Calculated properties

[a learned potential] ScMnBe4 (F-43m), pair: Mn Sc: energy cost of the most favorable two-atom site exchange from a machine learning interatomic potential, in cells relaxed by that potential and not by DFT = 1.41 eV, MLIP energy of the most stable alternative ordering relative to the crystal (smallest cells, or any cell if clearly below the crystal, relaxed with the MLIP but not DFT) = 55 meV/atom